DFT results

- LiGaTe2 (R3m): PET-OMat-S (machine-learned potential) heat of formation -0.56 eV atom⁻¹
- SnSiO$_{4}$ (P2$_{1}$), (010) biaxial strain, ε = -1%: rigid-ion Morse (force field) (remark: doubtful: it relaxed to a cell whose proportions differ from the given one's by over 8%) strain energy per atom 0.444 meV atom⁻¹, average in-plane normal stress (+ tensile, − compressive) -0.514 GPa